First-principles data

Cd1 Ce1 Zn1 in P6$_{3}$/mmc, in the CeZnIn lattice by HSE06 → calculated band gap 0.00 eV